DFT results

* AlB2N3 [Cm], biaxial ε∥ = -2.4%, (001) plane: DFT-LDA electron effective mass 0.87 m_e
* BaSrMn2O6 [P-6m2], uniaxial strain ε = +2.4% along [1-100]: MACE-MPA-0 (machine-learned potential) (remark: not the ground state) volume 14.0 Å³/atom
* SnGeBi4Te8, nanosheet, biaxial in-plane strain ε = +3.6%: revTPSS electron affinity 4.78 eV
* AuCu2Sn3 [Cm]: DFT (PBE) volume 20.9 Å³/atom
* In2GaAl2P5 [Cm], +2.25% biaxial strain in the (100) plane, other dimensions held: DFT (PBEsol) mean distance to the nearest neighbour 2.429 Å, shortest distance from In to its first shell of neighbours 2.549 Å, longest distance from In to its first shell of neighbours 2.587 Å
* SbGaN2 [P3m1]: GW (G0W0 from PBE) calculated smallest direct gap 1.069 eV
* WMoN2 [P-6m2], +1.2% shear, axes [1-100] and [0001]: DFT (PBEsol) density of states within about 0.2 eV of the Fermi level 0.429 states/eV per atom, energy relative to the unstrained cell 1.390 meV/atom, shear stress 3.646 GPa
* AsNbO4 [Cmmm]: DFT (PBE) electron effective mass 0.23 m_e
* LiPbTiH6 [F-43m], biaxial ε∥ = -1%, (001) plane: DFT (PBE) magnetic moment 0.06 μB/atom
* ZrVMn [Imma], +1.5% strain along the [010] axis, no transverse cell relaxation: DFT (PBE) density of states within about 0.2 eV of the Fermi level 0.853 states/eV per atom, energy relative to the unstrained cell 2.356 meV/atom, uniaxial stress, positive in tension 3.491 GPa
* Mn6NiAlC2 [P4/mmm]: DFT (PBEsol) magnetic moment 0.96 μB/atom
* Mg3Zn3S5Se [P3m1], -2.25% strain along the [11-20] axis, no transverse cell relaxation: DFT (PBE) hole mass (harmonic mean over directions) 0.443 m_e, energy relative to the unstrained cell 3.624 meV/atom, uniaxial stress, positive in tension -2.247 GPa
* CoVAsO6 [Cc]: DFT (PBEsol) mean distance from the Co site to its 6 nearest neighbours 2.030 Å
* Mg2CdZnSe4 [Pm]: PET-OMat-S (machine-learned potential) volume 26.8 Å³/atom
* Bi2GaTlO6 [P-6m2]: DFT (PBEsol) hole mass (harmonic mean over directions) 1.432 m_e
* Mo4S4SeTe3 [Cm], biaxial ε∥ = +0.8%, (100) plane: PBE+D3(BJ) (remark: doubtful: the gap is so narrow that the bands may be inverted) hole mass (harmonic mean over directions) 1.473 m_e
* AgCuPdIn [F-43m]: DFT (PBEsol) lowest optical phonon at the zone centre (negative if imaginary) 119.5 cm⁻¹
* Na4Mn4PAs3 [P4mm]: PW91 (remark: doubtful: it includes the strain energy of another functional's geometry) formation energy -0.44 eV/atom
* SnGe [Imm2]: DFT (PBEsol) volume 28.6 Å³/atom
* BaPbSO6 [F-43m]: DFT-LDA lowest optical phonon at the zone centre (negative if imaginary) -65.82 cm⁻¹
* PrVNbO6 [C2]: PBE+U volume 13.2 Å³/atom
* PbSnO2 [Cmc21], 1.5 GPa: r2SCAN+rVV10 calculated band gap 1.70 eV
* GePSe3 [C2/m]: rev-vdW-DF2 electron effective mass 0.20 m_e
* orthorhombic perovskite ScAlO3, biaxial ε∥ = -0.75%, (010) plane: DFT-LDA calculated smallest direct gap 4.813 eV
* Sn4Ge9Si3 [P3m1]: DFT (PBEsol) volume 25.1 Å³/atom
* Mg2Zn3O5 [R-3m], uniaxial strain ε = -1% along [11-20]: DFT (PBE) lattice constant c 37.34 Å, density 5.439 g/cm³, mean distance to the nearest neighbour 2.134 Å, shortest distance from Mg to its first shell of neighbours 2.113 Å, longest distance from Mg to its first shell of neighbours 2.151 Å, mean transverse strain 0.280 %
* TiTa [I41/amd]: MACE-MPA-0 (machine-learned potential) formation energy 0.07 eV/atom
* InAl2BP4 [P3m1], uniaxial strain ε = +1.5% along [0001]: PBEsol+D3(BJ) volume 19.0 Å³/atom
* Sc2TaNbO8 [C2]: DFT (r2SCAN) volume 11.0 Å³/atom
* Cd2Hg2ZnTe5 [Imm2]: r2SCAN0 calculated smallest direct gap 1.649 eV
* Tb3MnBi5 [P63/mcm]: DFT (PBE) lattice constant a 9.451 Å, lattice constant c 6.494 Å
* HfZrO4 [Pmmn], 3 GPa: DFT (PBEsol) electron effective mass 0.87 m_e